First-principles data

Formula & Symmetry & System & Theory & Density [g/cm³] & Mean distance to the nearest neighbour [Å] & Shortest distance from Te to another atom [Å] \\
\hline
carbon ditelluride (CTe₂) & No. 60 & at a pressure of 2 GPa & r2SCAN+rVV10 & 5.150 & 1.907 & 1.907 \\